Calculations on InIr4MgSc2 (P4/mmm) with r2SCAN meta-GGA yield an energy of the highest-frequency phonon mode of 43 meV.
Calculations on Cu2ZnGeTe4 (I-42m) with r2SCAN+rVV10 yield an average phonon frequency ⟨ω⟩ of 132 1/cm, a Debye temperature from the mean phonon frequency of 252 K, a largest gap in the vibrational density of states (VDOS) of 18 1/cm, a zero-point energy (ZPE) of 24.5 meV atom⁻¹ and a specific heat at constant volume at 298 K of 0.247 J/(g K).
With r2SCAN+U, we obtain for RuNiY2O6 (P21/c) (at 600 K) a lattice thermal conductivity along the a axis of 3.0 W/(m K), a lattice thermal conductivity κ_l in the b direction of 3.6 W/(m K) and a lattice thermal conductivity along the c axis of 3.3 W/(m K).
Calculations on ordered ScSe0.25S0.75 (P63/mmc) with r2SCAN meta-GGA yield a phonon energy at 50% accumulation of the 77 K electrical resistivity of 18 meV.
Calculations on electrons in Na2U2SiO8F2 (I41/amd) with r2SCAN + SOC (remark: The electrons are so heavy that they may hop rather than move in bands, which the calculation assumes) yield a Seebeck coefficient α for a doping density of 1e+18/cm³ at 300 K of -828 uV/K, a Seebeck coefficient α for a doping density of 1e+19/cm³ at 300 K of -630 uV/K, a Seebeck coefficient α for a doping density of 1e+20/cm³ at 300 K of -431 uV/K and a Seebeck coefficient α for a doping density of 1e+21/cm³ at 300 K of -228 uV/K.
With HSE06 + SOC, we obtain for negative charge carriers (e⁻) in calcium titanium oxide (Cmcm) a Seebeck coefficient α for a doping density of 1e+18/cm³ at 600 K of -680 uV/K, a Seebeck coefficient α for a doping density of 1e+19/cm³ at 600 K of -483 uV/K, a Seebeck coefficient α for a doping density of 1e+20/cm³ at 600 K of -291 uV/K and a Seebeck coefficient α for a doping density of 1e+21/cm³ at 600 K of -130 uV/K.
With r2SCAN meta-GGA, we obtain for RhEuSr3O6 (R-3c) (remark: without LO-TO splitting) a highest phonon wavenumber at q = 0 (without LO–TO splitting) of 565 1/cm.
Calculations on negative charge carriers (e⁻) in indium titanate (Pnma) with r2SCAN + SOC yield a (S²σ/τ)_max at T = 300 K of 2.3 ×10¹⁰ W/(m K² s), a (S²σ/τ)_max at T = 600 K of 6.5 ×10¹⁰ W/(m K² s) and a (S²σ/τ)_max at T = 900 K of 12 ×10¹⁰ W/(m K² s).
Calculations on lead sulphide (P63mc) (at 300 K) with r2SCAN+rVV10 yield a frequency below which phonons contribute 50% of κ_L in 100 nm grains of 48 1/cm and a frequency below which phonons contribute 90% of κ_L in 100 nm grains of 155 1/cm.
With r2SCAN meta-GGA, we obtain for Nb3AsTe3 (P63/m) an energy of the highest-frequency phonon mode of 32 meV.
Calculations on negative charge carriers (e⁻) in magnesium chromate (Cmcm) with HSE06 + SOC yield a (S²σ/τ)_max at T = 300 K of 12 ×10¹⁰ W/(m K² s), a (S²σ/τ)_max at T = 600 K of 27 ×10¹⁰ W/(m K² s) and a (S²σ/τ)_max at T = 900 K of 34 ×10¹⁰ W/(m K² s).
Calculations on SrCa2BiN (P4/mmm) with r2SCAN+rVV10 yield a phonon contribution to the Helmholtz free energy (T = 50 K) of 32 meV atom⁻¹, a phonon contribution to the Helmholtz free energy (T = 100 K) of 28 meV atom⁻¹, a phonon contribution to the Helmholtz free energy (T = 200 K) of 7 meV atom⁻¹, a phonon contribution to the Helmholtz free energy (T = 298 K) of -23 meV atom⁻¹, a phonon contribution to the Helmholtz free energy (T = 600 K) of -160 meV atom⁻¹ and a phonon contribution to the Helmholtz free energy (T = 1000 K) of -401 meV atom⁻¹.